DFT results

r2SCAN ΔSCF on r2SCAN+rVV10 geometries gives a Cl atom (bonded to 2 Zr of the surface) of reacted PCl3 (split into Cl2P (on O and Zr) and Cl (on Zr)) on clean m-ZrO<sub>2</sub>(-111) (adsorption density 0.75 nm⁻²) (remark: not checked against measurements; other products may be lower) a Cl 2p3/2 binding energy shift relative to Cl bonded to P in gas-phase PCl<sub>3</sub> of -3.13 eV, an initial-state term of ΔE<sub>B</sub>(Cl 2p3/2) relative to Cl attached to P in PCl<sub>3</sub> gas of -1.63 eV and an electronic relaxation part of the chlorine 2p3/2 XPS shift, referenced to Cl attached to P in PCl<sub>3</sub> vapour of -1.50 eV.

HSE06 ΔSCF on r2SCAN+rVV10 geometries predicts that a Cl atom (in ClOV; bonded to V) of the adsorbed product of the step O-VOCl2* + H → O-VOCl* + HCl (earlier: VOCl3 binds at O-H and loses Cl as HCl) on (101) surface of α-cristobalite SiO<sub>2</sub> with a single-silanol density of 4.9 nm⁻² (adsorption density 0.61 nm⁻²) (remark: not checked against measurements; the product may have lower forms) has a Cl 2p3/2 binding energy shift relative to Cl bonded to V in gas-phase VOCl<sub>3</sub> of -1.76 eV.

r2SCAN ΔSCF on r2SCAN+rVV10 geometries predicts that a Cl atom (in Cl3Si; bonded to Si, and to Cu of the surface) of reacted SiCl4 (split into Cl3Si (on Cu and O) and Cl (on Cu)) on pristine Cu<sub>2</sub>O(111) (adsorption density 0.81 nm⁻²) (remark: not checked against measurements; another termination may be more stable; the surface is metastable, as it has a lower form; includes a rearrangement of the slab; other products may be lower; less sure, as electrons probably drifted into a level that the hole pulls down) has a Cl 2p3/2 binding energy shift relative to Cl bonded to Si in gas-phase SiCl<sub>4</sub> of -0.83 eV and an electronic relaxation part of the chlorine 2p3/2 XPS shift, referenced to Cl attached to Si in SiCl<sub>4</sub> vapour of -2.01 eV.

HSE06 ΔSCF on r2SCAN+rVV10 geometries predicts that a Cl atom (in Cl3Zr; bonded to Zr) of reacted ZrCl4 (split into Cl3F2Zr (with F2 from the slab, on O and Zn) and Cl (on Zn)) on fluorinated wurtzite ZnO(10-10), with 11.9 F per nm² (coverage 0.75 per nm²) (remark: not checked against measurements; the surface is metastable, as it has a lower form; other products may be lower) has a Cl 2p3/2 binding energy shift relative to Cl bonded to Zr in gas-phase ZrCl<sub>4</sub> of -0.73 eV.

r2SCAN ΔSCF on r2SCAN+rVV10 geometries gives a Cl atom (bonded to Si, and to Ti of the surface; one of 2 alike) of intact adsorbed SiHCl3 on clean anatase-TiO<sub>2</sub>(101) slab (adsorption density 0.86 nm⁻²) (remark: not checked against measurements; at best metastable, as a reacted form is lower) a Cl 2p3/2 binding energy shift relative to Cl bonded to Si in gas-phase SiHCl<sub>3</sub> of -0.59 eV, an initial-state term of ΔE<sub>B</sub>(Cl 2p3/2) relative to Cl attached to Si in SiHCl<sub>3</sub> gas of 0.76 eV and an electronic relaxation part of the chlorine 2p3/2 XPS shift, referenced to Cl attached to Si in SiHCl<sub>3</sub> vapour of -1.35 eV.